Simulation summary

- Hg₆SSe₂Te₃ (P3m1, #156): DFT (PBEsol) crystallographic density Dx 7.887 g/cm³, nearest-neighbor distance averaged over all atoms 2.673 angstrom, lattice parameter along the a axis 4.450 angstrom, average Hg-site bond length (4 nearest neighbors) 2.728 angstrom
- Al₂Mo (I4/mmm, #139): DFT (PBEsol) crystallographic density Dx 5.495 g/cm³, nearest-neighbor distance averaged over all atoms 2.671 angstrom, lattice parameter along the a axis 3.215 angstrom, c 8.766 angstrom, average Mo-site bond length (14 nearest neighbors) 2.871 angstrom